First-principles data

r2SCAN meta-GGA gives In4TiMg2 [I4/mmm] an atomic volume of 22.7 Å³ per atom.

r2SCAN shifted to the HSE06 gap predicts that CuSrLiO2 [P2/c] has a principal refractive index at 589 nm (axis close to the bc-plane normal) of 2.04, a n (E ∥ b, λ = 589 nm) of 2.08 and a refractive index (589 nm, 5° from c) of 2.19.

r2SCAN meta-GGA predicts that MgCrAu6 [P4/mmm] has an optical absorption per unit volume of a small spherical particle in water between 400 and 700 nm of 24 μm²/μm³ and an optical absorption per unit volume of a small spherical particle in water between 700 and 1350 nm of 3.1 μm²/μm³.

r2SCAN+rVV10 gives the 121Sb Mössbauer spectrum of BeSnSb2 [I-42d] a chemical isomer shift of antimony with respect to InSb of 0.32 mm/s, a quadrupole coupling eQV_zz at the Sb site of 13.50 mm/s, a V_zz at the Sb nucleus of -30.8 ×10²¹ V/m² and an asymmetry parameter η of the Sb EFG tensor of 0.51.

r2SCAN+U gives FeSb4O12 [P1] a bandgap pressure coefficient α_P of -13.9 meV/GPa, a computed change in band gap per unit volumetric strain of 1.62 eV, a volume dependence of the magnetic moment, ∂ln m/∂ln V of 0.07 and a bulk modulus of 116 GPa.

r2SCAN meta-GGA predicts that PtRh2Ru [I-4m2] has an ε_1 at 633 nm of -29 and an ε″(633 nm) of 34.

r2SCAN+rVV10 gives U2Tl2S5 [Cmce] an atomic volume of 24.9 Å³ per atom.

r2SCAN meta-GGA gives PtIrMg2 [P4/mmm] an atomic volume of 15.0 Å³ per atom.

HSE06 hybrid DFT gives Zn2InO6P [C2/c] a computed minimum direct energy gap of 4.16 eV and a bandgap calculated with spin–orbit coupling (SOC) of 4.07 eV.

r2SCAN meta-GGA predicts that HfDy2Li2S6 [C2/m] has a hole effective mass at 5° from the normal to the ab plane of 0.50 mₑ, a hole effective mass along the b axis of 2.0 mₑ and a m_h at 5° to [100] of 2.0 mₑ.

r2SCAN meta-GGA predicts that Mg2Ga3CrS8 [R-3m] has an in-plane (ab) electron effective mass of 0.43 mₑ and a conduction-band effective mass along c of 0.38 mₑ.

r2SCAN+rVV10 gives C14H14Cl2Sn [C2/c] a Bader partial charge averaged over Sn sites of 1.69 e, a Bader partial charge averaged over C sites of -0.08 e, a Bader partial charge averaged over H sites of 0.06 e and a Bader partial charge averaged over Cl sites of -0.64 e.